Simulation summary

Task: estimate the LAK on r2SCAN geometries result for an In atom (bonded to 6 O; 2.97 Å from the defect) at interstitial H (charge +1; as a hydroxyl; nearest metals Zn at 2.4 Å, In at 2.6 Å, In at 2.7 Å, In at 2.8 Å and Zn at 2.8 Å) in amorphous In-Zn oxide (In:Zn = 5:1) (remark: such values missed their lab check, which had only other elements; a learned potential made the glass; the sign means little, as η is near 1).
Answer: ¹¹⁵In NMR quadrupolar coupling parameter C_Q 112 MHz

Q: What does HSE06 on r2SCAN geometries give for an In atom (bonded to 6 O; 3.18 Å from the defect) at an O vacancy holding two H (charge 0; as two H on metals; the missing O was bonded to 4 In; nearest metals In at 1.9 Å, In at 2.1 Å, In at 2.4 Å, In at 2.6 Å and In at 3.4 Å) in amorphous In-Zn mixed oxide with a molar In-to-Zn ratio of 2:1 (remark: such values missed their lab check, which had only other elements; a learned potential made the glass)?
A: The ¹¹⁵In NMR quadrupolar coupling parameter C_Q is -148 MHz.

Task: estimate the HSE06 on r2SCAN geometries result for an In atom (bonded to 5 O; to 6 O without the defect; 2.17 Å from the defect) at an O vacancy (charge 0; the missing O was bonded to 2 In, 1 Ga and 1 Zn; nearest metals Zn at 1.5 Å, Ga at 1.7 Å, In at 2.2 Å, In at 2.7 Å and In at 3.2 Å) in amorphous In-Ga-Zn oxide (In:Ga:Zn = 3:2:1) (remark: such values missed their lab check, which had only other elements; a learned potential made the glass).
Answer: ¹¹⁵In NMR quadrupolar coupling parameter C_Q 227 MHz

Task: estimate the LAK on r2SCAN geometries result for an In atom (bonded to 6 O; 3.62 Å from the defect) at an O vacancy with one H 2.7 Å away (charge -1; as H on metal; the missing O was bonded to 1 In and 2 Ga; the metals nearest to the vacant site are Ga at 0.8 Å, In at 2.3 Å, Ga at 2.8 Å, Ga at 3.2 Å and Ga at 3.5 Å) in amorphous In-Ga mixed oxide with a molar In-to-Ga ratio of 1:2 (remark: such values missed their lab check, which had only other elements; a learned potential made the glass; metals trap two of the electrons, and in HSE06 such forms are almost never as stable as charge +1).
Answer: ¹¹⁵In NMR quadrupolar coupling parameter C_Q 139 MHz

Q: What does r²SCAN give for an In atom (bonded to 6 O; 3.33 Å from the defect) at an O vacancy with one H 2.5 Å away (charge -1; as H on metal; the missing O was bonded to 3 In and 1 Ga; the metals nearest to the vacant site are Ga at 1.6 Å, In at 2.1 Å, In at 2.2 Å, In at 2.4 Å and In at 3.6 Å) in a-In–Ga–Zn–O with cation ratio In:Ga:Zn = 10:1:1 (remark: such values missed their lab check, which had only other elements; a learned potential made the glass; the structure isn't a minimum in HSE06; metals trap two of the electrons, and in HSE06 such forms are almost never as stable as charge +1)?
A: The ¹¹⁵In NMR quadrupolar coupling parameter C_Q is -381 MHz and the ηQ is 0.35.

Q: What does LAK on r2SCAN geometries give for an In atom (bonded to 6 O; 2.44 Å from the defect) at interstitial H (charge -1; as a hydroxyl; nearest metals In at 2.4 Å, In at 2.6 Å, In at 2.8 Å, In at 2.8 Å and In at 3.5 Å) in amorphous In-Ga mixed oxide with a molar In-to-Ga ratio of 3:1 (remark: such values missed their lab check, which had only other elements; a learned potential made the glass; it may ionize in a larger cell; metals trap two of the electrons, and in HSE06 such forms are almost never as stable as charge +1; includes a lasting rearrangement of the glass)?
A: The ¹¹⁵In NMR quadrupolar coupling parameter C_Q is -138 MHz.

Q: What does HSE06 on r2SCAN geometries give for an In atom (bonded to 5 O; 2.90 Å from the defect) at an O vacancy (charge +2; the missing O was bonded to 1 Ga and 2 Zn; nearest metals Zn at 2.1 Å, Ga at 2.1 Å, Zn at 2.9 Å, In at 2.9 Å and Ga at 3.1 Å) in a-InGaZnO₄ cooled at a rate of 3 × 10¹² K/s (remark: such values missed their lab check, which had only other elements; a learned potential made the glass; includes a lasting rearrangement of the glass)?
A: The ¹¹⁵In NMR quadrupolar coupling parameter C_Q is 181 MHz.

Task: estimate the LAK on r2SCAN geometries result for an In atom (bonded to 6 O at 2.13 to 2.32 Å) in amorphous In-Ga mixed oxide with a molar In-to-Ga ratio of 2:1 (non-defective cell, melt-quench realization 5) (remark: such values missed their lab check, which had only other elements; a learned potential made the glass).
Answer: ¹¹⁵In NMR quadrupolar coupling parameter C_Q 265 MHz

Task: estimate the LAK on r2SCAN geometries result for an In atom (bonded to 4 O at 1.99 to 2.10 Å) in a-In–Ga–Zn–O with cation ratio In:Ga:Zn = 3:1:1 (non-defective cell, melt-quench realization 6) (remark: such values missed their lab check, which had only other elements; a learned potential made the glass).
Answer: ¹¹⁵In NMR quadrupolar coupling parameter C_Q -274 MHz

Q: What does r²SCAN give for an In atom (bonded to 6 O; 3.41 Å from the defect) at an O vacancy (charge +2; the missing O was bonded to 3 In; nearest metals In at 2.1 Å, In at 2.2 Å, In at 2.5 Å, In at 3.4 Å and In at 3.8 Å) in amorphous In₂O₃ (remark: such values missed their lab check, which had only other elements; a learned potential made the glass)?
A: The ¹¹⁵In NMR quadrupolar coupling parameter C_Q is 203 MHz and the ηQ is 0.89.

Q: What does LAK on r2SCAN geometries give for an In atom (bonded to 5 O at 2.06 to 2.18 Å) in amorphous In-Ga mixed oxide with a molar In-to-Ga ratio of 1:1 (non-defective cell, melt-quench realization 6) (remark: such values missed their lab check, which had only other elements; a learned potential made the glass)?
A: The ¹¹⁵In NMR quadrupolar coupling parameter C_Q is 415 MHz.